C$_{4}$H$_{4}$O$_{4}$N$_{2}$ in P2$_{1}$/c | r2SCAN+rVV10 shifted to the HSE06 gap | onset of direct absorption at 1 per μm 2.84 eV | calculated onset above band gap 0.00 eV | onset of direct absorption at 10 per μm 2.88 eV | direct absorption at 589 nm 0.00 per μm | efficiency of an ideal solar cell 0.5 μm thick by direct absorption 6.6 %
ZrVP in P4/nmm | r²SCAN | resistivity times mean free path along worst axis 21.1 ×10⁻¹⁶ Ω m²